In5AlN3P3 [P3m1], neutral F interstitial, 36-atom cell | DFT-HSE06 | density of states within about 0.4 eV of the Fermi level 0.103 states/eV per atom
TbB6 [Pm-3m], La substituting for Tb, 1 in 4 | HISS (remark: doubtful: the cells may be in different spin or electronic states, so their differences needn't come from the stated change) | density of states within about 0.4 eV of the Fermi level 0.293 states/eV per atom | spin polarisation near the Fermi level -80.76 % | net spin moment of the cell 15.92 μB | largest spin moment on one atom 5.341 μB
rhombohedral Ba3W2O9 [No. 167], substitutional Rb on the Ba site, 1 of 6 replaced | DFT-HSE06 | computed widest gap near the Fermi level 3.128 eV | computed gap between filled and empty levels 2.111 eV | net spin moment of the cell 1 μB | largest spin moment on one atom 0.784 μB
Ta11NbCr4 [Pm-3m] | DFT-r2SCAN | volume 16.4 Å³ per atom